First-principles data

Task: estimate the BEEF-vdW against the same mixture result for Hf2SnN MAX phase (P63/mmc) (compare: mixture).
Answer: energy in BEEF-vdW above the mixture of its competing phases 41 meV per atom

Q: What does BEEF-vdW against the same mixture relaxed again give for Hf19C11P5S4 (P3m1) (compare: mixture)?
A: The energy in BEEF-vdW above the mixture of its competing phases is 45 meV per atom.

Task: estimate the BEEF-vdW against the same mixture relaxed again result for FeTiTe (F-43m) (compare: mixture).
Answer: energy in BEEF-vdW above the mixture of its competing phases 44 meV per atom

Q: What does BEEF-vdW against the same mixture relaxed again give for TaMoSi2N5 (P-6m2) (compare: mixture)?
A: The energy in BEEF-vdW above the mixture of its competing phases is 62 meV per atom.

Q: What does BEEF-vdW against the same mixture relaxed again give for Cs3Bi7O9Te3 (P63) (compare: mixture)?
A: The energy in BEEF-vdW above the mixture of its competing phases is 31 meV per atom.

Q: What does BEEF-vdW against the same mixture give for tetragonal WSi2 (compare: mixture)?
A: The energy in BEEF-vdW above the mixture of its competing phases is -99 meV per atom.

Q: What does BEEF-vdW against the same mixture relaxed again give for La2LuZr4S10 (C2/m) (compare: mixture)?
A: The energy in BEEF-vdW above the mixture of its competing phases is 28 meV per atom.

Task: estimate the BEEF-vdW against the same mixture relaxed again result for Ti3BN (Pnma) (compare: mixture).
Answer: energy in BEEF-vdW above the mixture of its competing phases 18 meV per atom

Q: What does BEEF-vdW against the same mixture relaxed again give for Sc2PdSb2 (R3m) (compare: mixture)?
A: The energy in BEEF-vdW above the mixture of its competing phases is 55 meV per atom.